DFT results

compound & space group & theory & density [g/cm³] & signed distance to the hull of all other phases (positive above) [meV per atom] & E_coh [eV/atom] \\
\hline
rhombohedral silver orthovanadate & R3m & r²SCAN+rVV10 & 6.72 & 86 & 4.42 \\